DFT results

## NaBa4B10O18ClF2 (P21/c)
HSE06 results
computed band gap Eg: 6.69 eV

## rhombohedral FrCmTe2 (No. 166)
HSE06 results
computed band gap Eg: 1.97 eV

## orthorhombic MgLuRbS3 (No. 63)
HSE06 results
computed band gap Eg: 3.96 eV

## Ni2FeTi3(PO4)6 (R3)
HSE06 results
computed band gap Eg: 0.94 eV